Computed values

r2SCAN+rVV10 gives monoclinic Ga<sub>5</sub>CuSe<sub>8</sub> (C2, monoclinic) a density of 5.28 g/cm³, an energy above competing phases of -6 meV/atom and a cohesive energy of 3.58 eV/atom.
r2SCAN+rVV10 gives tetragonal Ga<sub>5</sub>AgTe<sub>8</sub> (P-42m, tetragonal) a density of 5.69 g/cm³, an energy above competing phases of 6 meV/atom and a cohesive energy of 3.07 eV/atom.
DFT-r2SCAN gives tetragonal NbZr<sub>2</sub>Si<sub>2</sub> (P4/mbm, tetragonal) a density of 6.20 g/cm³, an energy above competing phases of -12 meV/atom, a cohesive energy of 6.34 eV/atom and a states at Fermi level of 0.36 per eV per atom.
DFT-r2SCAN predicts that L12 NbRu3 (Pm-3m) has a density of 11.33 g/cm³, a cohesive energy of 6.48 eV/atom and a states at Fermi level of 1.029 per eV per atom.